DFT results

shorted Pt(111)/w-Al₀.₆₇Sc₀.₃₃N(0001)/Pd(111) stack, listed bottom/film/top, 8 cation planes thick, ordered alloy with zigzag chains of the rarer cation, fcc Pt and fcc Pd strained to fit the film, abrupt single-domain model, polarized toward the top interface, at the interface that the polarization points away from by r2SCAN+rVV10 (remark: not checked against measurements) → height of the first electrode layer above the film's outermost cations 2.57 angstrom, intralayer buckling of the electrode's 1st layer 0.39 angstrom, Bader charge per unit area of the electrode half nearer the interface 0.47 e/nm², ⟨q_Bader⟩ of the film's outermost N atoms -1.82 e, signed distance from the film's outermost cation plane to its outermost nitrogen atom (outward positive) 0.50 angstrom
gallium nitride, Nb_Ga center, charge 0, spin 1, about C3v symmetry, nucleus: N with 4 Ga at 1.94 to 1.96 Å, 5.07 Å from the atom with the most spin, mean of 3 alike by r2SCAN on HSE06 geometries → ¹⁴N nuclear quadrupole coupling constant -0.04 MHz, Voronoi spin population of the atom 0.004 electrons
monoclinic ZrO2 [P21/c], Ta on Zr's site next to Y on Zr's site, charge -1, spin 1/2, about C1 symmetry, nucleus: Zr with 7 O at 2.07 to 2.26 Å, 3.46 Å from the atom with the most spin by HSE06 hybrid DFT → Voronoi spin population of the atom 0.013 electrons, spin-up minus spin-down s occupation in the atom's PAW sphere 0.002 electrons, Nd↑ − Nd↓ in the atom's PAW sphere 0.010 electrons
monoclinic HfO2 [P21/c], Lu on Hf's site next to Sn on Hf's site, charge +1, spin 1, about C1 symmetry, nucleus: Hf with 7 O at 2.01 to 2.34 Å, 3.77 Å from the atom with the most spin by HSE06 hybrid DFT (remark: the isotropic part lacks core polarization) → ¹⁷⁷Hf principal hyperfine coupling constant (smallest in magnitude) -11.9 MHz, hafnium-177 hyperfine interaction tensor eigenvalue with the middle absolute value -13.3 MHz, largest-magnitude principal value of the ¹⁷⁷Hf hyperfine tensor -13.9 MHz
amorphous In-Ga-Zn oxide (In:Ga:Zn = 5:1:6), O atom (bonded to 2 In and 2 Zn; 3.64 Å from the defect) (the lower in coupling of 2 such) at an O vacancy with one H 3.2 Å away (charge -1; as H on metal; the missing O was bonded to 1 In, 1 Ga and 1 Zn; the metals nearest to the vacant site are In at 1.7 Å, In at 2.0 Å, In at 2.3 Å, Zn at 2.3 Å and Zn at 3.7 Å) by HSE06 on r2SCAN geometries (remark: such values missed their lab check; a learned potential made the glass; the structure isn't a minimum in HSE06; metals trap two of the electrons, and in HSE06 such forms are almost never as stable as charge +1) → ¹⁷O QCC (C_Q) -3.54 MHz
pristine α-Al₂O₃(0001), ordered monolayer of the carboxylic acid C13H26O2 (R-COOH → RCOO* + H*, R = dodecyl, H* on a surface anion), 2.56 molecules per nm², 1 per cell by optB88-vdW on rev-vdW-DF2 geometries (remark: this kind of calculation missed its lab check; such changes were mostly too negative) → ΔΦ (vacuum level shift, no band bending) -0.95 eV
amorphous InGaZnO4, Zn atom (bonded to 4 O; 3.92 Å from the defect) at an O vacancy (charge +2; the missing O was bonded to 1 In, 1 Ga and 2 Zn; nearest metals Zn at 2.2 Å, Zn at 2.4 Å, Ga at 2.5 Å, In at 2.6 Å and Ga at 3.5 Å) by r2SCAN meta-GGA (remark: not checked against measurements; a learned potential made the glass; without the cell's charged background, about 0.2 eV higher per unit of positive charge; with the core hole its sign may differ) → Zn 1s XPS binding energy shift (initial-state approximation) referenced to the mean of all Zn sites in the defect-free film 0.29 eV, initial-state Zn 1s core-level shift (CLS) from the same atom's binding energy in the pristine structure -0.01 eV
low quartz (silica), nearest-neighbor V_O–F_O pair, net spin 1 μB at charge 0 and 0 μB at charge -1, in a metastable form at charge -1 by HISS → offset ΔQ of the potential energy curve minima for charge states 0 and -1 2.66 amu^½ Å, maximum ionic displacement between the 0 and -1 charge states 0.34 angstrom
added Au atom in a-Al₂O₃, mean over cells' lowest sites by r2SCAN+rVV10 on r2SCAN geometries (remark: not checked against measurements; a learned potential made the glass) → (+/3+) thermodynamic transition level above the valence band edge 0.16 eV, (-/+) thermodynamic transition level above the valence band edge 2.25 eV
bare Mo(110), band of the rock of CH3 bonded to Pt (the lower in wavenumber of 2 such; one mode per cell) at the reacting site after the step Pt(MeCp)Me3 → Pt(MeCp)Me2* + Me*, 1.1 nm² cell by DFT (PBEsol) (remark: not checked against measurements; other bonds also changed, which the equation doesn't show; the product may have lower forms) → out-of-plane IR intensity per cell 0.3 km/mol
excess argon atom in a-Ti₃₇Al₂₇C₃₆, in one cell, at the highest saddle of the easiest endless path, with nearby atoms Al 2.55, Al 2.60, Al 2.65, Al 2.85, Al 3.07, Al 3.11, Al 3.22, Ti 3.45, Ti 3.56 Å away, without zero-point energy by r2SCAN meta-GGA (remark: not checked against measurements; a site's energy may be too low, if the glass itself settled; a most stable site has a host atom moved to another place, and a lower one may have been missed; for H in metallic glasses such barriers are mostly above the measured ones; a learned potential made the glass) → Ea for diffusion 2.92 eV
amorphous In-Zn oxide (In:Zn = 5:1), O atom (of a hydroxyl; neighbours Zn at 2.02 Å (which has 4 O), In at 2.18 Å (6 O), In at 2.37 Å (6 O); H at 0.992 Å; 0.99 Å from the defect) at interstitial H (charge +1; as a hydroxyl; nearest metals Zn at 2.4 Å, In at 2.6 Å, In at 2.7 Å, In at 3.0 Å and In at 3.1 Å) by r2SCAN meta-GGA (remark: not checked against measurements; a learned potential made the glass; without the cell's charged background, about 0.2 eV higher per unit of positive charge; with the core hole its sign may differ) → O 1s XPS binding energy shift (initial-state approximation) referenced to the mean of all O sites in the defect-free film 0.73 eV, initial-state O 1s core-level shift (CLS) from the same atom's binding energy in the pristine structure 0.73 eV
reaction Ru(dmpd)2* → Ru(CH3C(CH2)CC(CH2)CH3)(dmpd)* + H* on Ru(10-11), dmpd: 2,4-dimethylpentadienyl by rev-vdW-DF2 (remark: this method missed its lab check; the barrier may be far too high, as the path may not begin at the reactant's lowest pose) → activation energy from the adsorbed reactant 0.74 eV, transition-state energy referenced to the vapor-phase reactant -1.08 eV
β-ZrF4(100), ligand transfer F* + Al(CH3)3 → CH3* + AlF(CH3)2, which hands CH3 to a top Zr atom (originally bonded to 6 F; already with 1 CH3 in place of as many F), 1.54 nm² cell by r2SCAN+rVV10 (remark: this method missed its lab check on barriers; a lower path may exist; a more strongly bound state lies off this path; the product has a lower form) → overall activation energy with desorption included, taken as the largest climb from any state to a later one 2.07 eV
H2 adsorbed on Al/Sc-terminated Al3Sc(111) precovered with 8.6 Cl per nm², 1.16 nm² cell by rev-vdW-DF2 (remark: this method missed its lab check on clean surfaces; it binds differently on the clean surface) → adsorption energy difference from the bare surface (positive if weaker) 0.22 eV
the reaction CHCHO* → HCO* + CH* on Ir(100) by rev-vdW-DF2 → C···C distance in the TS, breaking bond 1.88 angstrom, ν‡ (magnitude of the imaginary frequency, fixed slab) 480 1/cm, net QTAIM charge on the adsorbate in the transition state -0.52 e, zero-point energy correction to the forward activation energy -0.08 eV
In-Ga-Zn oxide (amorphous, 2:1:3 metal atomic ratio), In atom (bonded to 4 O; 3.51 Å from the defect) at interstitial H (charge -1; as a hydroxyl; nearest metals Zn at 2.4 Å, Ga at 2.5 Å, Ga at 2.5 Å, Ga at 2.6 Å and Zn at 3.3 Å) by HSE06 on r2SCAN geometries (remark: such values missed their lab check, which had only other elements; a learned potential made the glass; metals trap two of the electrons, and in HSE06 such forms are almost never as stable as charge +1; includes a lasting rearrangement of the glass; the sign means little, as η is near 1) → C_Q (e²qQ/h) of ¹¹⁵In 329 MHz
gaseous carbonyl sulfide (COS), S atom (bonded to C), isolated molecule by all-electron r2SCAN ΔSCF on r2SCAN+rVV10 geometries → ΔEB(S 2p3/2) relative to S bound to 2 H in H₂S(g) 0.47 eV
GaN in the NaCl (B1) structure containing 8.33% zinc and 8.33% tin on the metal sites, stress-free, one quasi-random Ga40Zn4Sn4N48 cell by DFT-LDA (remark: not checked against measurements) → a-axis length 4.228 angstrom
indium antimonide, Ba_In center by r2SCAN+rVV10 with HSE06 band edges + a hydrogenic model with r2SCAN's band mass (remark: an unsure finite-size correction; not converged with the cell's size; spin-orbit coupling matters here, and is left out; this method missed its lab check) → (0/+) thermodynamic transition level above the valence band edge 0.36 eV, (0/+) thermodynamic transition level below the conduction band edge 0.00 eV
W_2 cluster on OH/H-terminated Si(100)-(2×1) (one OH and one H per dimer, all OH on the same side of the dimer row), lowest form found, including any reaction with the surface by DFT (PBEsol) (remark: the same calculation in r2SCAN+rVV10 missed its lab check; may include a change of the surface itself; an atom lies within the surface; the lowest form lies wholly beneath the top layer; it reacts with the surface, and a lower structure may well be missing) → energy gain per atom on clustering of isolated adatoms (positive if clustering is favourable) 0.33 eV
Al₃As₄In [P4̄3m, #215], Zn_Al center, an ordered alloy, with the pure elements as reservoirs by HSE06 hybrid DFT (remark: not checked against measurements) → midgap formation energy 0.66 eV, preferred defect charge q with the electron chemical potential at mid-gap -1 e, formation energy in the 0 charge state with the Fermi level at the valence band maximum 1.46 eV, formation energy in the -1 charge state with the Fermi level at the valence band maximum 1.74 eV
Hacac adsorbed on Al/Cu-terminated η2-CuAl(001) (axes b < c < a), Hacac: acetylacetone (enol) by rev-vdW-DF2 → shortest O-Al distance (adsorbate O, surface Al) 1.83 angstrom, shortest C-Al distance (adsorbate C, surface Al) 2.10 angstrom, longest intra-adsorbate C-C bond length 1.52 angstrom, longest C–O bond in the adsorbed species 1.52 angstrom
CH₂CH adsorbed on the Al/Ru termination of RuAl(110) by RPBE//rev-vdW-DF2 (remark: the same calculation in rev-vdW-DF2 missed its lab check; some starts fell apart, so it may be short-lived) → energy of formation from CH₄(g) and H₂(g) 2.19 eV